the elementary step CH2C* + O* → CHC* + OH* on Ru(10-15) was studied in r²SCAN+rVV10//rev-vdW-DF2 (remark: not checked against measurements), where its reaction energy with each species adsorbed separately equals -0.12 eV.
the reaction BH2F* → BHF* + H* on Mo(321) was studied in rev-vdW-DF2 (remark: not checked against measurements), where its reaction energy with each species adsorbed separately equals -0.53 eV.
Within RPBE//r²SCAN+rVV10, the etch step *Ni + *F → NiF(g) (the Ni is an adatom, and takes F from the terrace) on F-covered NiAl(110) (1.1 F/nm² on the terrace) (0.92 nm^2 surface supercell) (remark: not checked against measurements; another form of the site takes a further ligand with no barrier; the open-shell product is less sure) is found to have a ΔE_rxn (to separated products) of 3.26 eV.
Within rev-vdW-DF2, the reaction CH3C(C)NCHC* + O* → CH2C(C)NCHC* + OH* on Ni(111) (remark: not checked against measurements) is found to have a reaction energy with each species adsorbed separately of 0.78 eV.
the elementary step CH3CCH* + O* → CH2CCH* + OH* on W(110) was studied in optB88-vdW//rev-vdW-DF2 (remark: not checked against measurements), where its reaction energy with each species adsorbed separately equals 1.42 eV.
Within rev-vdW-DF2, the Langmuir–Hinshelwood step RhCl(PF3)2* + BH2* → Rh(PF3)2* + BH2Cl* on Rh(111) (remark: this method puts whole depositions too far uphill) is found to have a reaction energy with each species adsorbed separately of 0.32 eV.
Within rev-vdW-DF2//r²SCAN+rVV10, the reaction O-H* + HfCl4 → O-HfCl3* + HCl at a full inhibitor layer of trimethoxy(propyl)silane (bound by Si(nPr)(OMe)3 + H* → SiC5H13O2* + CH4O; 1.8 per nm²) on TiN(111) covered by a complete O layer continuing the N sublattice, with H on one third of the O atoms (simulation cell cross-section 1.62 nm²) (remark: not checked against measurements; other bonds change too) is found to have an adsorbed-product state energy with respect to the isolated reactants of 0.02 eV.
The reaction H* + H* → H2(g) (recombinative desorption) at neighbouring atoms of two dimers in one row (Si-H and Si-H) on otherwise clean Si(001)-2×1, with one C atom just under the site (2.36 nm² cell) was studied in r²SCAN+rVV10 (remark: not checked against measurements; a bare dimer is flat rather than buckled in some state; a state with two lone dangling bonds may have a lower, spin-polarized form), where its reaction energy with products at infinite separation equals 2.24 eV, its reaction energy with products still adsorbed equals 2.21 eV and its E_des (product) equals 0.04 eV.
Within HSE06-D3(BJ)//r²SCAN+rVV10, the reaction Ge-O-H* + Hf(NMe2)4 → Ge-O-Hf(NMe2)3* + HNMe2 (next cycle's ligand exchange; following O-H* + GeCl4 → O-GeCl3* + HCl and then O-GeCl3* + H2O → O-GeCl2(OH)* + HCl and then O-GeCl2(OH)* + H2O → O-GeCl(OH)2* + HCl and then O-GeCl(OH)2* + H2O → O-Ge(OH)3* + HCl; the grafted Ge is bonded to one O of the surface) on SiO2(101) surface (α-cristobalite) bearing 4.9 OH/nm² as single silanols (periodic surface cell, 1.63 nm²) (remark: not checked against measurements; other bonds change too) is found to have an energy of the separated products relative to the separated reactants of -1.26 eV.
The etch step *PtF3 + *F → PtF4(g) (the Pt is an adatom, and takes F from the terrace) on Pt(111) with 0.9×10¹⁴ cm⁻² F adsorbed on the terrace (1.07 nm^2 surface supercell) was studied in rev-vdW-DF2//r²SCAN+rVV10 (remark: not checked against measurements; its electronic state is in doubt), where its ΔE_rxn (to adsorbed products) equals -0.06 eV.
CH3NH2* → CH3* + NH2* on Si-terminated tetragonal MoSi2(112) was studied in RPBE//rev-vdW-DF2 (remark: not checked against measurements), where its reaction energy with each species adsorbed separately equals -1.25 eV.
The reaction SiH3Cl → SiH3* + Cl* on p(2×2) asymmetric-dimer structure of clean Si0.5Ge0.5(100) (simulation cell cross-section 1.22 nm²) was studied in r²SCAN+rVV10 (remark: not checked against measurements; one random arrangement of the alloy), where its adsorbed-product state energy with respect to the isolated reactants equals -1.66 eV.
The ligand transfer F* + Ga(NMe2)3 → NMe2* + GaF(NMe2)2, which hands NMe2 to a top Hf atom (originally bonded to 5 F and 3 O) on fluorinated monoclinic HfO2(-111), with 18.3 F per nm² (1.31 nm² cell) was studied in ωB97M-V//r²SCAN+rVV10 (remark: not checked against measurements; the starting site has a lower form; the surface is metastable, as it has a lower form), where its E_rxn for the most stable form of the surface found, isolated reactants to isolated products equals 0.37 eV.
the reaction MoI* + H* → Mo* + HI* on Mo/N-terminated β-Mo2N(001) was studied in RPBE//rev-vdW-DF2 (remark: this method puts whole depositions too far uphill), where its reaction energy with each species adsorbed separately equals 2.13 eV.
Within RPBE//r²SCAN+rVV10, the reaction O-AlMe2* + O3 → O-AlMe(CH2-OOOH)* (oxidant's insertion; following O-H* + AlMe3 → O-AlMe2* + CH4; the grafted Al is bonded to one O and one OH of the surface) on hydroxylated α-Al2O3(0001), with 15.3 bridging OH per nm² (1.37 nm² cell) (remark: not checked against measurements) is found to have a ΔE_rxn from the separated reactants to the product, at the most favourable site found of -1.49 eV.
the elementary step H2O* + I* → HI* + OH* on Co(0001) was studied in RPBE//rev-vdW-DF2 (remark: not checked against measurements), where its reaction energy with each species adsorbed separately equals 1.59 eV.
the reaction CH3CH* → CH3* + CH* on Al-terminated θ-CuAl2(001) was studied in r²SCAN+rVV10//rev-vdW-DF2 (remark: not checked against measurements), where its reaction energy with each species adsorbed separately equals -0.02 eV.
Al(C2H5)Cl2* → Al(C2H5)Cl* + Cl* on Al/Sc-terminated Al3Sc(111) was studied in r²SCAN+rVV10//rev-vdW-DF2 (remark: this method puts whole depositions too far uphill), where its reaction energy with each species adsorbed separately equals -0.22 eV.
Within rev-vdW-DF2, the step Ni(CH3N(CH3)CHCH(CH3)O)* → Ni* + CH3N(CH3)CHCH(CH3)O* on the (111) face of NiSi, Ni/Si-terminated (remark: this method puts whole depositions too far uphill) is found to have a reaction energy with each species adsorbed separately of -0.18 eV.
Within rev-vdW-DF2, breakdown of CHC already adsorbed on Si-terminated CoSi2(111) into CH* and adsorbed C (remark: not checked against measurements; the surface itself rearranges) is found to have a reaction energy with each species adsorbed separately of 1.46 eV.
Within optB88-vdW//rev-vdW-DF2, the reaction CCN* → C2* + N* on Al-terminated Al3Ti(110) (remark: not checked against measurements) is found to have a reaction energy with each species adsorbed separately of 0.08 eV.
Co(CO)(NO)(a) → Co(NO)(a) + CO(a), CoSi(100), Co/Si termination was studied in rev-vdW-DF2 (remark: this method puts whole depositions too far uphill), where its reaction energy with each species adsorbed separately equals 0.10 eV.
Within r²SCAN+rVV10//rev-vdW-DF2, the elementary reaction Ta(CH3)3Cl2* + H* → Ta(CH3)2Cl2* + CH4* on ε-TaN(10-11) with N termination (remark: this method puts whole depositions too far uphill) is found to have a reaction energy with each species adsorbed separately of -0.30 eV.
Within optB88-vdW//rev-vdW-DF2, the decomposition of adsorbed cyclo[CH(O)CHCH2CH2CHCH] to adsorbed 1,3-cyclohexadiene and adsorbed O on Ir(211) (chd: 1,3-cyclohexadiene) (remark: not checked against measurements) is found to have a reaction energy with each species adsorbed separately of -1.51 eV.